First-principles data

orthorhombic AgS<sub>3</sub>Ta in #63
functional: r2SCAN meta-GGA
states at the Fermi level per eV per atom of its element (Ag 4d): 0.006
states at the Fermi level per eV per atom of its element (Ta 5d): 0.021
states at the Fermi level per eV per atom of its element (S 3p): 0.009

orthorhombic BaGa<sub>2</sub>Si<sub>2</sub> in #63
functional: r2SCAN meta-GGA
states at the Fermi level per eV per atom of its element (Ba 5d): 0.093
states at the Fermi level per eV per atom of its element (Ga 4s): 0.026
states at the Fermi level per eV per atom of its element (Ga 4p): 0.14
states at the Fermi level per eV per atom of its element (Si 3p): 0.10